Simulation summary

Task: estimate the HSE06 hybrid DFT result for a Si dangling bond (backed by two Si and one O) with added SH near the interface of HfO2/SiO2 on Si(001) (distance from interface 1 0.6 Å, within Si, upper (001) face adjoining SiO2) (remark: one site in one model; shallow levels aren't counted; a lower structure may be missing).
Answer: thermodynamically stable charge state across the entire band gap of Si 0.00 e